Simulation summary

crystal & symmetry & case & method & remark & F adsorption energy (r2SCAN) [eV] \\
\hline
Heusler Ni$_2$NbGa(110) surface & - & - & r²SCAN & - & -1.975 \\
Mn$_2$Ni intermetallic & Pnma, no. 62 & (210) facet & r²SCAN & - & -1.58 \\
CuSi (copper silicide) & Immm, no. 71 & (001) facet & r²SCAN & - & -0.808 \\
MnCo5Al4 & P4/mmm & (110) surface & r²SCAN & - & -1.15 \\
orthorhombic Cu$_3$Ge(100) surface & - & slab: large & r²SCAN & - & -0.262 \\
Ti$_4$NbGe$_3$ (titanium niobium germanide) & I4/mcm, no. 140 & - & r²SCAN & −2.75 eV on another face & -2.346 \\
ScTaC (scandium tantalum carbide) & Pmmn, no. 59 & (001) facet & r²SCAN & - & -3.198 \\
antiperovskite Ti$_3$InN(100) surface & - & - & r²SCAN & - & -2.223 \\
AlTi3N4 & Pm-3m & (100) surface & r²SCAN & - & -2.65 \\
Zr$_4$MnCu intermetallic & P4/mcc, no. 124 & (100) facet & r²SCAN & - & -2.78 \\
MgZr$_2$Be$_2$ intermetallic & P4/mbm, no. 127 & (001) facet, slab: large & r²SCAN & - & -3.053 \\
Hf$_3$Zr$_2$N$_4$ (hafnium zirconium nitride) & C2/m, no. 12 & (31$\bar{2}$) facet & r²SCAN & - & -2.44 \\
Al$_8$Ge (aluminum germanide) & I4/mmm, no. 139 & (100) facet, slab: large & r²SCAN & - & -1.763 \\
Nb$_2$Au$_3$ intermetallic & I4/mmm, no. 139 & (001) facet & r²SCAN & - & 0.033 \\
FeAl & P4/mmm & (101) surface & r²SCAN & - & -1.312 \\
Ti$_3$W$_2$MoB$_4$ (titanium tungsten molybdenum boride) & Amm2, no. 38 & - & r²SCAN & −3.68 eV on another face & -2.536 \\